Calculated properties

1. GaAl2N2As (P3m1, #156), Zn_Al defect (site 3 of 4), 1 in 16: optB86b-vdW (remark: doubtful: it includes the strain energy of another functional's geometry) substitutional energy 0.98 eV
2. CsKPdH4 (I-4m2, #119), Rb_Cs defect, 1 in 4: PBEsol substitutional energy -0.07 eV
3. NbAs2 (C2/m, #12), Fe_As defect (8-fold site), 1 in 24: PBEsol substitutional energy 2.82 eV
4. Ca2Ru2O7 (I4_1/amd, #141), Ga_Ca defect, 1 in 8: rev-vdW-DF2 (remark: doubtful: it includes the strain energy of another functional's geometry) substitutional energy 1.81 eV
5. Y2Ir3PtSi4 (C222, #21), As_Si defect (site 3 of 3), 1 in 12: HSE06 substitutional energy 0.72 eV
6. KLiCu2Br4 (I222, #23), Zn_Li defect, 1 in 4: PBEsol+D3(BJ) (remark: doubtful: it includes the strain energy of another functional's geometry) substitutional energy 3.68 eV
7. ZrMo2VS8 (Pmm2, #25), As_S defect (next to 2 Mo and 1 V), 1 in 16: rVV10 substitutional energy 1.78 eV
8. Y8Te (P-62m, #189), Bi_Y defect (12-fold site), 1 in 24: PET-OMat-S (machine-learned potential) substitutional energy -0.77 eV
9. monoclinic wolframite-type CuWO4 (P2/c, #13), Y_W defect, 1 in 4: HSE06 (remark: not the ground state) substitutional energy 3.07 eV
10. SrPdP (I4_1md, #109), O_P defect, 1 in 10: r2SCAN substitutional energy -0.22 eV
11. FeIr2Zn (P4/mmm, #123), Cd_Zn defect, 1 in 8: MACE-MPA-0 (machine-learned potential) substitutional energy 0.89 eV
12. CaV2O5 (Pmmn, #59), Cr_V defect, 1 in 8: r2SCAN (remark: not the ground state; doubtful) substitutional energy 2.07 eV